{"compound": "ScCuRbF6", "space_group": "P312", "system": "with the lattice vectors of RbCuAlF6", "method": "MS-B86bl", "remark": "doubtful: the average over energy may be far from the value at the Fermi level itself, and can even change the other way", "N(E) within ~0.2 eV of E_F [states/eV per atom]": 0.617}
{"compound": "GaCo2YCa", "space_group": "Imm2", "method": "PBEsol", "volume per atom [Å³ per atom]": 17.8}
{"compound": "CrV4Se4", "space_group": "I4/m", "method": "HSE06", "calculated direct band gap [eV]": 1.026}
{"compound": "Na3Mn2BiO6", "space_group": "C2", "system": "+0.75% biaxial strain in the (001) plane", "method": "EV93", "largest atomic spin magnetic moment [μB]": 3.588}
{"compound": "cubic PbCsCl3", "system": "-1% isotropic strain within the (001) plane", "method": "GW (G₀W₀@LDA)", "calculated direct band gap [eV]": 3.014}
{"compound": "MnCo3Ga2", "space_group": "P-3m1", "system": "at 3 GPa", "method": "optB88-vdW", "total magnetic moment per atom [μB/atom]": 0.73}
{"compound": "PdNb", "space_group": "P2/m", "method": "BEEF-vdW", "calculated bandgap energy [eV]": 0.00}
{"compound": "Au2Sn3Pb", "space_group": "P42/mcm", "method": "LAK", "remark": "doubtful: it includes the strain energy of another functional's geometry", "energy relative to the ordered Pn-3m structure [meV atom⁻¹]": -11.68}